Simulation summary

crystal & system & method & remark & shortest d(F–N) [angstrom] & average change in bond vectors far from the dopants [angstrom] \\
\hline
freestanding (101)-oriented tetragonal Hf₀.₅Zr₀.₅O₂ (P42/nmc) thin film with a thickness of 6 cation layers & indexed on a 3.6 × 3.6 × 5.2 Å cell, Hf and Zr in alternate planes, bare, doped with 1 N for O and 1 F for O per 45 Å² cell, dopants in the second cation layer & r2SCAN+rVV10 & not checked against measurements; the doped film is only metastable & 2.74 & 0.07 \\